{"compound": "Li2VF5", "space_group": "C2/c", "method": "r2SCAN+U", "formation energy [eV per atom]": -3.20}
{"compound": "K2S2O7", "space_group": "C2/c", "method": "r2SCAN", "formation energy [eV per atom]": -1.81, "lab value": "formation enthalpy = -1986.6 kJ/mol (298 K)"}
{"compound": "Cu2HgSnTe3Se", "space_group": "Cm", "method": "r2SCAN", "formation energy [eV per atom]": -0.22}
{"compound": "oP10-CrB4", "method": "r2SCAN", "formation energy [eV per atom]": -0.27}
{"compound": "Gd5Pb3", "space_group": "P63/mcm", "method": "r2SCAN", "formation energy [eV per atom]": -0.70}
{"compound": "Si3As4", "space_group": "P-43m", "method": "r2SCAN+rVV10", "formation energy [eV per atom]": -0.06}
{"compound": "Ta2O5", "space_group": "C2", "method": "r2SCAN", "formation energy [eV per atom]": -2.68, "lab value": "Ta2O5 (phase not stated): formation enthalpy = -2100 kJ/mol (298 K)"}
{"compound": "Cu2VO5", "space_group": "Pnnm", "method": "r2SCAN+U", "formation energy [eV per atom]": -1.34}
{"compound": "Mn9Fe4Ga11", "space_group": "Cmmm", "method": "r2SCAN", "formation energy [eV per atom]": -0.12}
{"compound": "Ba2Pb2CuFeO6", "space_group": "Pnc2", "method": "r2SCAN+U", "formation energy [eV per atom]": -1.90}
{"compound": "NH4Ni(HCO2)3", "space_group": "P63", "method": "r2SCAN+rVV10", "formation energy [eV per atom]": -0.88}
{"compound": "Fe3SnGe2", "space_group": "P6/mmm", "method": "r2SCAN", "formation energy [eV per atom]": 0.04}
{"compound": "face-centered cubic Gd", "method": "r2SCAN", "formation energy [eV per atom]": 0.24}
{"compound": "LiSr3RuO6", "space_group": "R-3c", "method": "r2SCAN", "formation energy [eV per atom]": -2.46}
{"compound": "Na3Sc2IrO6", "space_group": "C2/m", "method": "r2SCAN", "formation energy [eV per atom]": -2.46}
{"compound": "TlSe-type TlInSe2", "method": "r2SCAN+rVV10", "formation energy [eV per atom]": -0.67}